Computed values

At the rev-vdW-DF2//r2SCAN+rVV10 level, the reaction O-H* + Co(acac)2 → O-Co(acac)* + Hacac (first ligand exchange) on α-cristobalite SiO₂(101) with 4.9 single Si-OH groups per nm² (1.63 nm² cell) (remark: not checked against measurements; a structure isn't fully relaxed) shows an adsorption energy before reaction (negative if bound) of -1.00 eV, a reaction energy (from the separated reactants to the separated products) of 0.29 eV, a reaction energy (from the separated reactants to the separated products, at the best site found) of -0.01 eV and a reaction energy (from the separated reactants to the adsorbed products, before desorption) of -0.61 eV. According to rev-vdW-DF2//r2SCAN+rVV10, the reaction O-TiCl3* + H2O → O-TiCl2(OH)* + HCl (co-reactant's ligand exchange; following O-H* + TiCl4 → O-TiCl3* + HCl; the grafted Ti is bonded to one O and two OH of the surface) on hydroxylated α-phase Al₂O₃(0001) at 15.3 bridging OH per nm² (1.37 nm² cell) (remark: not checked against measurements) has an adsorption energy before reaction (negative if bound) of -0.75 eV, a reaction energy (from the separated reactants to the separated products) of 0.23 eV, a reaction energy (from the separated reactants to the adsorbed products, before desorption) of -0.35 eV and a desorption energy of the gaseous product of 0.58 eV. At the rev-vdW-DF2//r2SCAN+rVV10 level, the reaction O-GaCl2* + H2O → O-GaCl(OH)* + HCl (co-reactant's ligand exchange; following O-H* + GaCl3 → O-GaCl2* + HCl; the grafted Ga is bonded to one O and one OH of the surface) on hydroxylated (111) surface of bixbyite-type In₂O₃, bearing 3.4 bridging OH groups per square nanometre (1.78 nm² cell) (remark: not checked against measurements) shows an adsorption energy before reaction (negative if bound) of -0.95 eV, a reaction energy (from the separated reactants to the separated products) of 0.59 eV, a reaction energy (from the separated reactants to the adsorbed products, before desorption) of 0.17 eV and a desorption energy of the gaseous product of 0.43 eV. According to HSE06-D3(BJ)//r2SCAN+rVV10, the reaction AsH2C(CH3)3(g) → AsH2* + C(CH3)3* (dissociative adsorption; AsH2 goes to the As atom and C(CH3)3 to the Al atom) at two bonded surface atoms (bare Al and bare As) on bare AlAs(110) surface (1.36 nm² cell) (remark: not checked against measurements) has an adsorption energy before reaction (negative if bound) of -1.42 eV and a reaction energy (from the separated reactants to the product) of -1.22 eV. According to rev-vdW-DF2//r2SCAN+rVV10, the reaction PH2C(CH3)3(g) → PHC(CH3)3* + H* (dissociative adsorption; PHC(CH3)3 goes to the Ga atom and H to the Sb atom) at two bonded surface atoms (bare Ga and bare Sb) on clean GaSb(110) (1.58 nm² cell) (remark: not checked against measurements) has an adsorption energy before reaction (negative if bound) of -0.97 eV and a reaction energy (from the separated reactants to the product) of -0.13 eV. According to r2SCAN+rVV10, the etch step CF4(g) → CF3 (near the surface, with no covalent bond to it) + F (on 1 Ga) (CF4 breaking its C-F bond) on bare (110) facet of GaP (1.25 nm² cell) (remark: not checked against measurements) has an adsorption energy before reaction (negative if bound) of -0.24 eV and an energy of the same dissociation (from the separated reactants to its lowest product found, which may be bonded otherwise than in the equation) of -0.72 eV. At the ωB97M-V//r2SCAN+rVV10 level, the etch step (*Si)2(*SiF)SiF + HF(g) → (*Si)2SiF2 + *SiHF (HF breaking the Si-Si dimer bond) on mono-F-terminated Si(100)-(2×1) (one F bonded to each dimer atom) (1.18 nm² cell) (remark: not checked against measurements) shows an adsorption energy before reaction (negative if bound) of -0.41 eV. According to RPBE//r2SCAN+rVV10, the ligand transfer F* + Al(C2H5)3 → C2H5* + AlF(C2H5)2, which hands C2H5 to a top Zr atom (originally bonded to 6 F) on ZrF₄ (β polymorph), (100) surface (1.54 nm² cell) (remark: not checked against measurements) has an adsorption energy before reaction (negative if bound) of 0.80 eV, a reaction energy (from the separated reactants to the adsorbed products, before desorption) of 0.38 eV and a reaction energy (from the separated reactants to the separated products, in the surface's lowest form found) of 0.38 eV. According to r2SCAN+rVV10, the etch step (*N)2(*NH)ZrF + HF(g) → (*N)2ZrF2···*NH2 (HF adding across the Zr-N back bond (to *NH); Zr in place of the reacting Si atom; the site also has a dative bond to *NH) on β-Si3N4(0001) with 6.0 NH2 and 6.0 NH per nm² (1.50 nm² cell) (remark: not checked against measurements) has an adsorption energy before reaction (negative if bound) of -0.81 eV and a reaction energy (from the separated reactants to the product) of -1.77 eV. According to r2SCAN+rVV10, the reaction OH* + HCOOH → O2CH* + H2O (surface group's replacement) on hydroxylated rutile SnO2(110), with 4.7 terminal OH and 4.7 bridging OH per nm² (1.29 nm² cell) (remark: not checked against measurements; sensitive to the slab's thickness) has an adsorption energy before reaction (negative if bound) of -0.77 eV, a reaction energy (from the separated reactants to the separated products) of 0.10 eV, a reaction energy (from the separated reactants to the separated products, at the best site found) of -0.19 eV, a reaction energy (from the separated reactants to the adsorbed products, before desorption) of -0.75 eV and a desorption energy of the gaseous product of 0.85 eV. At the r2SCAN+rVV10 level, the etch step CCl4(g) → CCl3 (on 1 Ru) + Cl (on 1 Ru), where the CCl3 is held only through its Cl, with no bond from its C to the surface (CCl4 breaking its C-Cl bond) on bare (110) facet of RuO₂ (1.18 nm² cell) (remark: not checked against measurements; r2SCAN+rVV10's magnetism here may be an artefact) shows an adsorption energy before reaction (negative if bound) of -1.20 eV. According to HSE06-D3(BJ)//r2SCAN+rVV10, the etch step CH3F(g) → CH3 (on 1 Ni) + F (on 1 Ni) (CH3F breaking its C-F bond) on bare (100) facet of NiO (1.38 nm² cell) (remark: not checked against measurements; no Hubbard U) has an adsorption energy before reaction (negative if bound) of -0.35 eV and a reaction energy (from the separated reactants to the product) of 2.04 eV. At the r2SCAN+rVV10 level, the ligand transfer F* + Al(C2H5)3 → C2H5* + AlF(C2H5)2, which hands C2H5 to a top Al atom (originally bonded to 5 F) on α-AlF3(01-12) at its fivefold site (1.92 nm² cell) (remark: not checked against measurements) shows an adsorption energy before reaction (negative if bound) of -2.32 eV, a reaction energy (from the separated reactants to the adsorbed products, before desorption) of -1.46 eV and a reaction energy (from the separated reactants to the separated products, in the surface's lowest form found) of 0.36 eV. At the r2SCAN+rVV10 level, the etch step (*Ge)(*GeH)2Ge(OCH3) + HF(g) → (*Ge)(*GeH)GeF(OCH3) + *GeH2 (HF breaking the Ge-Ge chain bond) on Ge(110) with a single hydrogen atom chemisorbed on each first-layer germanium atom (1.36 nm² cell) (remark: not checked against measurements) shows an adsorption energy before reaction (negative if bound) of -0.51 eV, a reaction energy (from the separated reactants to the product) of 0.52 eV and a reaction energy (from the separated reactants to the product, at the best site found) of 0.46 eV. According to RPBE//r2SCAN+rVV10, the ligand transfer F* + HBr → Br* + HF, which hands Br to a top Al atom (originally bonded to 4 F and 2 O) on a-AlOF (1.39 nm² cell) (remark: not checked against measurements; one site of one small amorphous model; the starting site has a lower form) has an adsorption energy before reaction (negative if bound) of 0.19 eV, a reaction energy (from the separated reactants to the separated products) of 0.49 eV, a reaction energy (from the separated reactants to the adsorbed products, before desorption) of 0.80 eV and a desorption energy of the gaseous product of -0.31 eV. At the HSE06-D3(BJ)//r2SCAN+rVV10 with a ωB97M-V cluster correction level, the reaction SiCl4(g) → SiCl3* + Cl* (dissociative adsorption; SiCl3 goes to the Ge atom and Cl to the Sn atom) at neighbouring atoms of two dimers in one row (bare Ge and bare Sn) on otherwise H-covered Ge(001)-2×1 (2.56 nm² cell) (remark: not checked against measurements) shows an adsorption energy before reaction (negative if bound) of -0.61 eV and a reaction energy (from the separated reactants to the product) of -2.01 eV. At the RPBE//r2SCAN+rVV10 level, the ligand transfer O* + BBr3 → O-BBr2* + Br*, which hands Br to a top Mg atom (originally bonded to 5 O) on bare (100) facet of MgO (1.41 nm² cell) (remark: not checked against measurements) shows an adsorption energy before reaction (negative if bound) of -1.13 eV. According to rev-vdW-DF2//r2SCAN+rVV10, the reaction O-H* + SnI4 → O-SnI3* + HI (first ligand exchange) on (1̄11) surface of monoclinic HfO₂, hydroxylated with 2.3 terminal and 2.3 bridging OH per nm² (1.31 nm² cell) (remark: not checked against measurements) has an adsorption energy before reaction (negative if bound) of -1.16 eV, a reaction energy (from the separated reactants to the separated products) of -0.09 eV, a reaction energy (from the separated reactants to the adsorbed products, before desorption) of -0.66 eV and a desorption energy of the gaseous product of 0.58 eV. At the RPBE//r2SCAN+rVV10 level, the etch step (*C)2(*CH)CH + H2O(g) → (*C)2(*CH)C(OH) + H2(g) (H2O replacing H) on C(100)-(2×1) diamond surface bearing two H per surface dimer, one on each atom (1.01 nm² cell) (remark: not checked against measurements) shows an adsorption energy before reaction (negative if bound) of 0.06 eV, a reaction energy (from the separated reactants to the separated products) of 1.07 eV, a reaction energy (from the separated reactants to the adsorbed products, before desorption) of 1.08 eV and a desorption energy of the gaseous product of -0.01 eV. At the HSE06-D3(BJ)//r2SCAN+rVV10 level, the reaction O-H* + TiCl4 → O-TiCl3* + HCl (first ligand exchange) on GaAs(110) with full OH coverage of the surface Ga sites and full H coverage of the surface As sites (one per site) (1.35 nm² cell) (remark: not checked against measurements) shows an adsorption energy before reaction (negative if bound) of -1.32 eV, a reaction energy (from the separated reactants to the separated products) of -0.86 eV, a reaction energy (from the separated reactants to the separated products, at the best site found) of -0.97 eV, a reaction energy (from the separated reactants to the adsorbed products, before desorption) of -1.19 eV and a desorption energy of the gaseous product of 0.33 eV. According to ωB97M-V//r2SCAN+rVV10, the ligand transfer F* + Hacac → acac* + HF, which hands acac to a top Zn atom (originally bonded to 5 F) on ZnF₂(110) surface (1.65 nm² cell) (remark: not checked against measurements) has an adsorption energy before reaction (negative if bound) of -1.74 eV, a reaction energy (from the separated reactants to the adsorbed products, before desorption) of -0.83 eV and a reaction energy (from the separated reactants to the separated products, in the surface's lowest form found) of -0.49 eV. At the r2SCAN+rVV10 level, the reaction In(CH3)3(g) → In(CH3)2* + CH3* (dissociative adsorption; In(CH3)2 goes to the N atom and CH3 to the In atom) at two top atoms that face each other across a trough (bare In and bare N) on bare InN(101̄0) surface (1.61 nm² cell) (remark: not checked against measurements) shows an adsorption energy before reaction (negative if bound) of -2.04 eV and a reaction energy (from the separated reactants to the product) of -2.23 eV. According to RPBE//r2SCAN+rVV10, the ligand transfer F* + TaCl5 → Cl* + TaFCl4, which hands Cl to a top Li atom (originally bonded to 5 F) on LiF(100) surface (1.18 nm² cell) (remark: not checked against measurements) has an adsorption energy before reaction (negative if bound) of -0.09 eV, a reaction energy (from the separated reactants to the separated products) of 0.14 eV, a reaction energy (from the separated reactants to the adsorbed products, before desorption) of 0.31 eV and a desorption energy of the gaseous product of -0.17 eV. According to rev-vdW-DF2//r2SCAN+rVV10, the ligand transfer F* + TiCl4 → Cl* + TiFCl3, which hands Cl to a top Hf atom (originally bonded to 6 F; already with 2 Cl in place of as many F) on HfF₄(100) surface (1.52 nm² cell) (remark: not checked against measurements) has an adsorption energy before reaction (negative if bound) of -0.52 eV.